Computed values

Q: What does PBEsol give for WFeIr₂ (space group P4/mmm)?
A: The formation energy is -0.23 eV/atom.

Task: estimate the HSE06 result for trizinc diantimonide (space group C2/m) (remark: doubtful: it includes the strain energy of another functional's geometry).
Answer: formation energy -0.08 eV/atom
As measured, Zn3Sb2 (phase not stated) has a formation enthalpy of -30.5 kJ/mol (298 K).

Q: What does WC give for Mg₂ZnSe₂Te (space group Cmc2₁) (remark: doubtful: it includes the strain energy of another functional's geometry)?
A: The formation energy is -0.91 eV/atom.

Task: estimate the rev-vdW-DF2 result for ReSn3S6Se2 (space group Pm).
Answer: formation energy -0.40 eV/atom

Q: What does r2SCAN+D3(BJ) give for TaW₂S₄Se₂ (space group P3m1) (remark: doubtful: it includes the strain energy of another functional's geometry)?
A: The formation energy is -0.92 eV/atom.

Q: What does LDA give for GePtS₂Te₂ (space group P3̄m1) (remark: doubtful: it includes the strain energy of another functional's geometry)?
A: The formation energy is -0.31 eV/atom.

Q: What does rev-vdW-DF2 give for ScICl (space group P1̄) (remark: doubtful: a label or description may not fit the structure that was computed)?
A: The formation energy is -1.76 eV/atom.

Q: What does r²SCAN give for Ba₂GeTe₃ (space group P3̄m1)?
A: The formation energy is -1.31 eV/atom.

Q: What does r²SCAN give for ordered Ba₀.₂₅Ca₀.₇₅O (space group Cmmm)?
A: The formation energy is -3.03 eV/atom.

Task: estimate the PET-OMAD-S (machine-learned potential) result for Sn₃Ge₃SeS₃Te₂ (space group P1) (P1 atomic arrangement with 38% mixed pairs).
Answer: formation energy -0.28 eV/atom

Q: What does PBEsol give for Sc₅AgAu₄ (space group P4/mmm)?
A: The formation energy is -0.72 eV/atom.

Task: estimate the r²SCAN result for Al₃NiCu₂ (space group P4mm).
Answer: formation energy -0.33 eV/atom